* Y2ZnSb4 (P-4m2), Sn substituting for Sb (site 3 of 3), 1 in 16: HSE06 density of states N(E) averaged over approximately EF ± 0.4 eV 0.281 states/eV per atom
* HfCoAl₂ (No. 123), neutral interstitial B atom (Bᵢ), 32-site supercell: r2SCAN density of states N(E) averaged over approximately EF ± 0.4 eV 0.474 states/eV per atom, largest local magnetic moment (spin contribution) 0.818 Bohr magnetons
* CaLa₃Se₄ (No. 221), neutral Ca-on-Se antisite (Ca_Se) (next to 6 La), 32-site supercell: r2SCAN density of states N(E) averaged over approximately EF ± 0.4 eV 0.473 states/eV per atom
* CaSc₂Zn₉ (No. 12): SG4 density of states N(E) averaged over approximately EF ± 0.4 eV 0.581 states/eV per atom
* Sc₃Zr (No. 12), Sc-site Lu (Lu_Sc) (site 1 of 3), on 1 of 24 sublattice sites: HSE03+SOC density of states N(E) averaged over approximately EF ± 0.4 eV 1.329 states/eV per atom
* ZrIrPt2 (P4/mmm), Nb substituting for Zr, 1 in 8: SG4 density of states N(E) averaged over approximately EF ± 0.4 eV 0.508 states/eV per atom
* NaCrF6 (R-3): MVS density of states N(E) averaged over approximately EF ± 0.4 eV 0.520 states/eV per atom, spin polarization near the Fermi level 100 %, largest local magnetic moment (spin contribution) 1.079 Bohr magnetons
* LaCuO3 (Imma), neutral O interstitial, 40-atom cell: HSE06 density of states N(E) averaged over approximately EF ± 0.4 eV 0.241 states/eV per atom
* In5AlN5As (P1), Cd substituting for In (site 3 of 5), 1 in 10: HSE06 density of states N(E) averaged over approximately EF ± 0.4 eV 0.031 states/eV per atom
* ZrNbTi₆Si₈ (No. 10): r2SCAN+SOC density of states N(E) averaged over approximately EF ± 0.4 eV 0.553 states/eV per atom
* Y₅Ru₂Ga (No. 69), Ga-site In (In_Ga), on 1 of 4 sublattice sites: r2SCAN+rVV10 density of states N(E) averaged over approximately EF ± 0.4 eV 0.712 states/eV per atom
* WRu₂Ni (No. 123), neutral interstitial N atom (Nᵢ), 32-site supercell: optB86b-vdW density of states N(E) averaged over approximately EF ± 0.4 eV 0.767 states/eV per atom
* MgYSc₄Se₈ (No. 160), Se-site S (S_Se) (next to 1 Mg and 3 Sc), on 1 of 16 sublattice sites: r2SCAN density of states N(E) averaged over approximately EF ± 0.4 eV 0.529 states/eV per atom
* ZrIrIn₅ (No. 123), neutral In vacancy (V_In) (11-fold site), 28-site supercell: r2SCAN density of states N(E) averaged over approximately EF ± 0.4 eV 0.366 states/eV per atom
* Ta₂CrCo₃ (No. 166): r2SCAN density of states N(E) averaged over approximately EF ± 0.4 eV 1.164 states/eV per atom
* MgSc₂Pd₃ (No. 123), neutral Pd vacancy (V_Pd) (next to 6 Pd and 8 Sc), 24-site supercell: PBEsol density of states N(E) averaged over approximately EF ± 0.4 eV 0.592 states/eV per atom
* Sr₃Fe₂GaO₉ (No. 164), Fe-site Ni (Ni_Fe), on 1 of 6 sublattice sites: r2SCAN density of states N(E) averaged over approximately EF ± 0.4 eV 0.172 states/eV per atom, spin polarization near the Fermi level 29.44 %, total magnetic moment per cell 17 Bohr magnetons, largest local magnetic moment (spin contribution) 2.817 Bohr magnetons
* Ge₂SiC (No. 160): LDA density of states N(E) averaged over approximately EF ± 0.4 eV 0.138 states/eV per atom
* ZrTi₂Ni₉ (No. 166): r2SCAN+SOC density of states N(E) averaged over approximately EF ± 0.4 eV 0.309 states/eV per atom
* VCo₂Ga₃ (No. 123): SOGGA density of states N(E) averaged over approximately EF ± 0.4 eV 0.673 states/eV per atom
* HfTl2Ga (Fmmm): HSE06 density of states N(E) averaged over approximately EF ± 0.4 eV 0.304 states/eV per atom
* UB₂C (No. 166): r2SCAN density of states N(E) averaged over approximately EF ± 0.4 eV 0.598 states/eV per atom, spin polarization near the Fermi level 46.24 %, largest local magnetic moment (spin contribution) 1.952 Bohr magnetons
* IrCo7Si8 (R3), Fe substituting for Co (site 3 of 3), 1 in 14: BEEF-vdW density of states N(E) averaged over approximately EF ± 0.4 eV 0.510 states/eV per atom
* Pt₃Se₄Te₂ (No. 146), Te-site Br (Br_Te) (site 2 of 2), on 1 of 8 sublattice sites: r2SCAN+D3(BJ) density of states N(E) averaged over approximately EF ± 0.4 eV 0.319 states/eV per atom
* GaAl₃N₂SbAs (No. 8): HSE06 density of states N(E) averaged over approximately EF ± 0.4 eV 0.206 states/eV per atom
* CaZnAl (No. 12), Zn-site Au (Au_Zn), on 1 of 12 sublattice sites: BEEF-vdW density of states N(E) averaged over approximately EF ± 0.4 eV 0.482 states/eV per atom
* RuCo (No. 166): r2SCAN density of states N(E) averaged over approximately EF ± 0.4 eV 1.040 states/eV per atom, spin polarization near the Fermi level -16.72 %, largest local magnetic moment (spin contribution) 2.045 Bohr magnetons
* Ba₃Hf₂MoO₉ (No. 164), neutral Ba vacancy (V_Ba) (site 2 of 2), 30-site supercell: r2SCAN+D3(BJ)-ATM density of states N(E) averaged over approximately EF ± 0.4 eV 0.216 states/eV per atom, spin polarization near the Fermi level 76.03 %, total magnetic moment per cell 1.998 Bohr magnetons, largest local magnetic moment (spin contribution) 0.956 Bohr magnetons
* Ba₂Zn₄In₃Sn (No. 115), Zn-site Al (Al_Zn) (site 2 of 3), on 1 of 16 sublattice sites: r2SCAN+SOC density of states N(E) averaged over approximately EF ± 0.4 eV 0.386 states/eV per atom
* MoVSe₂Te₂ (No. 156), vanadium-site Cr (Cr_V), on 1 of 4 sublattice sites: rVV10 density of states N(E) averaged over approximately EF ± 0.4 eV 0.353 states/eV per atom, spin polarization near the Fermi level -27.59 %, total magnetic moment per cell 2.437 Bohr magnetons, largest local magnetic moment (spin contribution) 1.862 Bohr magnetons
* Sn₃Ge₇Si₂ (No. 5): LDA density of states N(E) averaged over approximately EF ± 0.4 eV 0.089 states/eV per atom
* Co₅MoSi₄ (No. 123): PBEsol density of states N(E) averaged over approximately EF ± 0.4 eV 0.688 states/eV per atom, spin polarization near the Fermi level -1.62 %, largest local magnetic moment (spin contribution) 0.494 Bohr magnetons